Task: estimate the r²SCAN result for ordered Ga-for-Al substitution (1 per 4 Al sites) in aluminum nitride (AlN) (space group P6_3mc) (wurtzite-type, uncharged Al3GaN4 cell in space group P3m1 with full (0001) monolayers of Ga, [0001] tensile loading with all other stresses relaxed to zero).
Answer: distance between the Ga-N neighbours that the load stretches most (at 0% tensile strain) 1.969 Å, distance between the Ga-N neighbours that the load stretches most (at 1% tensile strain) 1.979 Å, distance between the Ga-N neighbours that the load stretches most (at 2.5% tensile strain) 1.994 Å, distance between the Ga-N neighbours that the load stretches most (at 5% tensile strain) 2.026 Å, distance between the Ga-N neighbours that the load stretches most (at 7.5% tensile strain) 2.072 Å and distance between the Ga-N neighbours that the load stretches most (at 10% tensile strain) 2.125 Å

Q: What does rev-vdW-DF2//r2SCAN+rVV10 give for the reaction CH3* → CH2* + H* (decomposition of an adsorbed fragment; the group's H moves to a surface Si atom that is two bonds from its site) at two neighbouring top atoms (Si-CH3 and bare Si) on otherwise hydrogen-covered 4H-SiC(0001) (0.98 nm² slab cell) (remark: r2SCAN+rVV10 missed its lab check on barriers)?
A: The activation barrier is 1.30 eV and the reverse barrier is 0.66 eV.

Task: estimate the ωB97M-V//r2SCAN+rVV10 result for tricarbonyl(trimethylenemethane)ruthenium adsorbed on a full inhibitor layer of butanal (bound by butanal + H* → C4H9O*; 3.0 per nm²) on monoclinic ZrO2(-111), hydroxylated (4.5 bridging OH per nm²) (lateral cell area: 1.33 nm²) (remark: not checked against measurements).
Answer: molecular adsorption energy (negative if bound) -0.67 eV

Task: estimate the RPBE//rev-vdW-DF2 result for N(CH3)2_ads → CH3NCH2_ads + H_ads on silicon-terminated TaSi2(10-12).
Answer: activation barrier from the adsorbed reactant 1.57 eV

Task: estimate the r2SCAN ΔSCF result for a B_{Si} center in sinoite (disilicon dinitride oxide) (charge -1, atom: N with 1 B at 1.61 Å and 2 Si at 1.71 Å, 1.6 Å from the defect) (remark: such values missed their lab check).
Answer: core-level N 1s binding-energy shift (relative to the perfect crystal) -1.30 eV, initial-state part of the N 1s shift (relative to the perfect crystal) -1.21 eV and final-state (screening) part of the N 1s shift (relative to the perfect crystal) -0.09 eV

Q: What does r2SCAN+rVV10 give for an unsupported (100) thin film of polar orthorhombic HfO2 (space group Pmn21) with a thickness of 12 metal-atom layers (pristine surface, indexed using lattice parameters 3.4, 5.1 and 3.8 Å) (remark: not checked against measurements)?
A: The spacing between cation layers 1 and 2 (counted from the surface, mean of both faces) is 1.349 Å, the spacing between cation layers 2 and 3 (counted from the surface, mean of both faces) is 1.921 Å, the spacing between cation layers 3 and 4 (counted from the surface, mean of both faces) is 1.595 Å, the spacing between cation layers 4 and 5 (counted from the surface, mean of both faces) is 1.764 Å, the spacing between cation layers 5 and 6 (counted from the surface, mean of both faces) is 1.664 Å and the spacing between cation layers 6 and 7 (counted from the surface, mean of both faces) is 1.734 Å.

Q: What does r²SCAN give for an In atom (bonded to 6 O; to 5 O without the defect; 3.05 Å from the defect) at interstitial H (charge -1; as a hydroxyl; nearest metals In at 2.6 Å, In at 2.8 Å, In at 2.9 Å, Ga at 3.0 Å and In at 3.1 Å) in amorphous oxide with a metal composition of In:Ga:Zn = 2:2:1 (remark: such values missed their lab check, which had only other elements; a learned potential made the glass; the structure isn't a minimum in HSE06; metals trap two of the electrons, and in HSE06 such forms are almost never as stable as charge +1; includes a lasting rearrangement of the glass)?
A: The quadrupole coupling C_Q of ¹¹⁵In is -320 MHz and the field-gradient asymmetry η is 0.33.

Q: What does LAK on r2SCAN geometries give for an O atom (bonded to 1 In, 1 Ga and 2 Zn; to 1 In, 1 Ga and 1 Zn without the defect; 2.76 Å from the defect) at an O vacancy (charge 0; the missing O was bonded to 1 In and 3 Zn; nearest metals In at 1.6 Å, Zn at 1.8 Å, Zn at 2.2 Å, Zn at 2.6 Å and In at 3.2 Å) in amorphous InGaZnO4 (remark: such values missed their lab check; a learned potential made the glass)?
A: The quadrupole coupling C_Q of ¹⁷O is 3.18 MHz.

Q: What does PBEsol give for a freestanding (111) thin film (t = 0.4 nm) of cobalt (Co) (space group Fm-3m) (thickness of 2 atomic planes) (remark: not checked against measurements)?
A: The excess energy over the bulk crystal (0 K) is 0.776 eV/atom and the excess energy per nominal surface area (0 K) is 2.40 J/m².

Q: What does ωB97M-V//r2SCAN+rVV10 give for the reaction Ti* + F* + Hhfac(g) → Ti(hfac)* + HF(g) at a top Ti atom (originally bonded to 4 O and 2 F) on fluorinated anatase TiO2(101) at 10.3 F/nm² (lateral cell area of 1.16 nm²) (remark: not checked against measurements)?
A: The reaction energy of the ligand's uptake is 0.17 eV.

Q: What does r2SCAN + defect scattering theory give for Cl on Al's site in Al3Nb (space group I4/mmm) (the 4d Al site, D022 structure) (remark: not checked against measurements; only the initial slope, as a whole at.% may add far less; may not be converged with the cell's size)?
A: The residual resistivity in the dilute limit (averaged over directions) is 177 μΩ cm per at.%, the residual resistivity in the dilute limit (along a) is 121 μΩ cm per at.% and the residual resistivity in the dilute limit (along c) is 288 μΩ cm per at.%.

Q: What does ωB97M-V//ωB97X-D3(BJ) give for gaseous SiMeBr3 (name: tribromo(methyl)silane) (remark: not checked against measurements)?
A: The vertical ionization energy is 10.55 eV, the adiabatic ionization energy is 10.03 eV, the adiabatic electron affinity is 0.73 eV and the anion vertical detachment energy is 2.55 eV.

Q: What does HSE06 on r2SCAN geometries give for Si (Fd-3m) substitutionally doped with 1.5×10²¹ cm⁻³ Sb (3.12 at.%) (periodically doped with neutral impurities, r2SCAN cell parameters from before doping, excluding SOC) (remark: not checked against measurements)?
A: The number of free electrons per dopant is 1 and the theoretical band gap of the undoped host is 1.142 eV.

Task: estimate the r2SCAN ΔSCF on r2SCAN+rVV10 geometries result for a C atom (in C4H10AlO; bonded to 3 H and Al) of reacted AlMe2(OiPr) (split into C4H10AlO (on Mo and O) and CH3 (on Mo)) on half-monolayer (2×1) phase of O in triply coordinated sites on Mo(110) (surface coverage 0.89 nm⁻²) (remark: its lab check passed, but had no case like this; other products may be lower; the hole is probably overscreened in this small cell).
Answer: core-level C 1s binding energy (from the Fermi level, calibrated to one measured line) 284.28 eV

Task: estimate the r²SCAN result for an H atom (neighbours Zn at 1.69 Å (which has 4 O); nearest O at 2.30 and 2.34 Å) with the most spin in its sphere at interstitial H (charge 0; as H on metal; nearest metals Zn at 1.7 Å, Zn at 2.6 Å, Ga at 2.9 Å, Ga at 3.2 Å and Zn at 3.3 Å) in amorphous In-Ga-Zn oxide (In:Ga:Zn = 1:2:1) (remark: a learned potential made the glass; the structure isn't a minimum in HSE06; this form is never the stable one in HSE06).
Answer: net s spin on the atom (in its PAW sphere) 0.247 electrons

Task: estimate the RPBE on r2SCAN geometries result for vacancy-mediated migration of nickel in pentatitanium trisilicide (Ti5Si3) (space group P6_3/mcm) (Ti-site substitutional–vacancy pair, vacancy also on the Ti site) (remark: not checked against measurements; a lower electronic state may exist).
Answer: solute-vacancy binding energy (positive if they attract) 0.04 eV